Calculated properties

Q: What does rev-vdW-DF2//r2SCAN+rVV10 give for a neutral Al atom on Ga's site in clean GaAs(001)-c(4×4)β, strained by −3.0% in its plane (1.20 nm² simulation cell) (remark: r2SCAN+rVV10 missed its lab check)?
A: The segregation energy from the ninth to the third atomic layer (negative if favorable) is 0.05 eV, the subsurface segregation energy from the ninth to the fifth atomic plane (negative if favourable) is 0.00 eV and the seventh-layer segregation energy relative to the ninth atomic layer (negative if favorable) is 0.00 eV.

Task: estimate the ωB97M-V//r2SCAN+rVV10 result for Ru(EtCp)2 adsorbed on fluorinated monoclinic HfO2(001), with 7.6 bridging F per nm² (coverage 0.95 per nm², intact) (remark: not checked against measurements; one of several forms of this termination; the surface is metastable, as it has a lower form).
Answer: adsorption energy (negative if bound) -1.10 eV

Task: estimate the result of a mean-field microkinetic model on r2SCAN+rVV10//rev-vdW-DF2 (worse than guessing on published processes) for thermal ALD of NiSi on Ni/Si-terminated NiSi(010) (axes b < a < c) from Ni(acac)2, then Si2Cl6, then H2 (doses: 10 Pa for 2 s then 100 Pa for 10 s then 100 Pa for 10 s, with 5 s purges, acac: acetylacetonate) (remark: this model missed its lab check; the precursor already loosens a ligand as it lands; the model has no sink for the precursor's carbon, so any that stays limits growth; saturation is unsure, as dense layers rebuild the surface; no growth of NiSi, with solid SiO2 favoured; that may be false, as this functional puts deposition too far uphill; not yet steady).
Answer: net per-cycle Ni growth at 100 °C 0.00 atoms/nm² and net per-cycle Si growth at 100 °C 0.00 atoms/nm²

Q: What does PBEsol on rescaled r2SCAN geometries (VASP) give for B on Ga's site at the coherent twin boundary on (111) in GaP (F-43m) (a rotation twin, charge 0) (remark: not checked against measurements)?
A: The segregation energy at the site closest to the fault plane (negative = bound) is 0.050 eV and the segregation energy at the lowest-energy site near the fault (negative = bound) is -0.012 eV.

Task: estimate the LAK on r2SCAN geometries result for an H atom (neighbours Ga at 1.54 Å (which has 3 O), Ga at 1.93 Å (4 O); nearest O at 2.38 and 2.50 Å) at an O vacancy with one H 2.9 Å away (charge 0; as H on metal; the missing O was bonded to 3 Ga; the metals nearest to the vacant site are Ga at 1.4 Å, Ga at 1.8 Å, Ga at 2.6 Å, Ga at 3.4 Å and Ga at 3.5 Å) in Ga2O3 (amorphous) (remark: not checked against measurements; a learned potential made the glass; this form is never the stable one in HSE06).
Answer: A_iso(¹H) 2.0 MHz, principal ¹H hyperfine coupling constant of least magnitude 0.4 MHz, principal value of A(¹H) with the second-largest magnitude 0.9 MHz and principal hyperfine parameter A_ii of ¹H (largest in magnitude) 4.8 MHz

Task: estimate the LAK on r2SCAN geometries result for Pmc2₁ MgZnO2 with an Sb-for-Mg substitution level of 3.12% (6.6×10²⁰ cm⁻³) (ordered alloy, periodically repeated neutral dopants, lattice constants fixed at the undoped r2SCAN values, no SOC) (remark: the same calculation in HSE06 missed its lab check).
Answer: Burstein–Moss shift of the undoped host at the same electron concentration in the rigid-band approximation 0.746 eV, optical mass m_opt of the unperturbed host bands filled to the same electron concentration 0.441 m0 and unscreened free-carrier plasma energy from rigid filling of the undoped host's conduction bands to the same electron concentration 1.44 eV

Task: estimate the PBEsol ΔSCF on r2SCAN+rVV10 geometries result for a Si atom (bonded to 2 H and 2 N, and to 2 Cu of the surface) of intact adsorbed SiH2(NEt2)2 on bare Cu(111) (coverage 0.67 per nm²) (remark: not checked against measurements).
Answer: core-level Si 2p3/2 binding-energy shift (relative to Si bonded to 2 H and 2 N in gaseous SiH2(NEt2)2, after adding the adsorbate-free surface's work function) -0.44 eV

Task: estimate the r2SCAN+rVV10 result for a parallel-plate capacitor of wurtzite-type Al0.67Sc0.33N(0001) with both Mo(110) plates grounded (8 cation planes thick, ordered alloy with zigzag chains of the rarer cation, at -1% biaxial strain, bcc Mo strained to fit the film, abrupt single-domain model) (remark: not checked against measurements).
Answer: second in-plane principal strain ε_2 of the electrode lattice-matched to the film (tension positive) -5.3 % and higher principal misfit strain in the electrode fitted to the film (+ tensile, − compressive) 2.6 %